With r²SCAN, we obtain for Sb2STeSe (P2/m) (remark: doubtful: it includes the strain energy of another functional's geometry) an E_f of -0.22 eV atom⁻¹. Calculations on Ca4NiPt3Ga2 (Cm) with GGA-PBEsol yield an E_f of -0.79 eV atom⁻¹. Calculations on Ga4N3P (I-42m) with r²SCAN yield an E_f of -0.46 eV atom⁻¹. Calculations on Ag3Te2 (P-3m1) with GGA-PBEsol yield an E_f of 0.00 eV atom⁻¹. Calculations on SrAuZnGa (R3m) with WC (remark: doubtful: it includes the strain energy of another functional's geometry) yield an E_f of -0.46 eV atom⁻¹. With r²SCAN, we obtain for HfCu4Al3 (P4/mmm) an E_f of -0.26 eV atom⁻¹. With BEEF-vdW, we obtain for Ca4YScTe6 (C2/m) an E_f of -1.47 eV atom⁻¹. Calculations on SrAu4In (F-43m) with rev-vdW-DF2 yield an E_f of -0.43 eV atom⁻¹.